Simulation summary

| Crystal | Case | Theory | Remark | Result |
|---|---|---|---|---|
| an O vacancy with added F near the interface of Al2O3 on GaN(0001) | 1.1 Å into the amorphous Al2O3 from interface 1, the Ga face, (0001), of GaN against Al2O3 | HSE | one site in one model; includes a wider rearrangement of the stack; a lower structure may be missing; not checked against measurements | passivation energy ΔE_pass w.r.t. molecular F2 at EF − E_VBM = Eg/2 in GaN (< 0 if exothermic) -4.67 eV; passivation reaction energy (negative if exothermic) from HF, releasing 1/2 H2, Fermi level at mid-gap of GaN -1.77 eV |
| SiO2 on biaxially strained Si0.5Ge0.5(001) (in-plane lattice constant of Si) | Si dangling bond (backed by two Si and one Ge, a model of the Pb1 centre) with added F near the interface, Si0.5Ge0.5 side of interface 1, d = 1.0 Å | HSE | one site in one model; the site was built around H, so may be tight; a lower structure may be missing; not checked against measurements | passivation energy ΔE_pass w.r.t. molecular F2 at EF − E_VBM = Eg/2 in Si0.5Ge0.5 (< 0 if exothermic) -4.57 eV; passivation reaction energy (negative if exothermic) from HF, releasing 1/2 H2, Fermi level at mid-gap of Si0.5Ge0.5 -1.66 eV |